Computed values

crystal; space group; system; functional; remark; result
c-In2O3; -; Ni_In defect, S6 In site, charge state -1, 2 unpaired e⁻; DFT (r2SCAN); -; off-centre shift of nickel relative to the lattice site 0.00 Å
W diffusion along the coincidence interface of Ru(0001) with Al-terminated α-Al2O3(0001); -; matched at 3:1 surface cells, rotated by 30°, Al2O3 strained by -1.6% and -1.6%; RPBE; "the same calculation in r2SCAN missed its lab check; an idealized interface; not relaxed in its magnetic state; the cell's two interfaces act on each other across the thin layer"; energy of the W_Ru–V_Ru pair relative to the most stable W state there 0.79 eV
alpha-quartz SiO2; -; Li_i–B_Si center, global-minimum configuration found for each charge state; DD-r2SCAN; "the supercell may bias an open shell's anisotropy; not checked against measurements"; "min eig(P_ij), elastic dipole tensor, q = +1, E_F − E_VBM = 0 (positive for expansion) -4.7 eV; middle eigenvalue of the elastic dipole tensor, charge state +1, E_F at the valence band maximum (positive for lattice expansion) -2.8 eV; largest principal value of the elastic dipole tensor in charge state +1 with the Fermi level at the VBM (positive for lattice expansion) 7.0 eV"
W on Hf's site beside a vacancy of S in free-standing monolayer 1T-HfS2; -; -; r2SCAN+rVV10; such values missed their lab check; "charge-state transition level (0/-) referenced to the VBM 1.73 eV; charge-state transition level (0/-) under the CBM -0.10 eV; ε(0/-1) − E_vac -4.98 eV"
(Ca, Si)-codoped w-GaN with Ca on 16.7% and Si on 16.7% of cation sites; -; biaxially strained (-2%) (0001) film, single Ga32Ca8Si8N48 SQS, coherent polarization reversal through the layered hexagonal phase; r2SCAN+rVV10; not checked against measurements; "polarization reversal barrier 542.4 meV per formula unit; relative energy of the reversed state (initial state = 0, dopants not redistributed) -5.4 meV per formula unit; spontaneous polarization P_s (half the switched charge along c) 135.9 μC/cm2"
2H-WS2; P63/mmc; vacancy of W, net spin 0 μB at charge 0 and 1 μB at charge -1; DD-r2SCAN; -; "charge-state transition level (0/-) referenced to the VBM 0.26 eV; charge-state transition level (0/-) under the CBM 1.25 eV"
Ni2Si; Pnma; Cu migration by the interstitial mechanism, axes b < a < c; DFT (r2SCAN); not checked against measurements; "E_m along [010] 0.43 eV; 3D migration barrier 0.60 eV; solution energy at the highest saddle point, relative to bulk Cu 4.17 eV"
zircon-type HfSiO4; -; Ce_Hf defect; hybrid DFT (HSE06); "a further charge may be stable; not checked against measurements"; "most positive thermodynamically stable charge state 0.00 e; lowest thermodynamically stable charge state -1 e"
gaseous Mg(SiMe3)Cl; -; name: chloro(trimethylsilyl)magnesium; ωB97X-D3(BJ); -; "d(Mg–Si) 2.558 Å; d(Mg–Cl) 2.199 Å; angle subtended at Mg by Cl and Si 179 °"
(001) face of silicon (2×1 structure, rest of the surface covered with H); -; band of the rock of SiH3 bonded to Ge (2 modes per cell) at the reacting site after the step Si2H6(g) → SiH3* + SiH3* (at neighbouring atoms of two dimers in one row (bare Si and bare Ge)), 2.4 nm² surface cell; r2SCAN+rVV10; "not checked against measurements; the product may have lower forms"; surface-normal component of the infrared intensity per cell 0.1 km/mol
the aqueous reaction H2O + Si(OH)3(SiH2PH2) → Si(OH)4 + SiH3(PH2); -; undissociated molecules at 1 mol/L in pure water, no explicit solvent; r2SCAN-D4/SMD//B3LYP-D4; checked against only a few measurements; Gibbs free energy of reaction at 25 °C -120.9 kJ mol⁻¹
amorphous oxide of Ga and Zn in the atomic ratio 5:1; -; "O atom (bonded to 3 Ga and 1 Zn; 2.54 Å from the defect) at an O vacancy (charge +2; the missing O was bonded to 2 Ga and 2 Zn; nearest metals Ga at 2.2 Å, Ga at 2.4 Å, Zn at 2.5 Å, Zn at 2.8 Å and Ga at 3.4 Å)"; HSE06 on r2SCAN geometries; "such values missed their lab check; a learned potential made the glass"; ¹⁷O quadrupolar coupling constant C_Q 1.95 MHz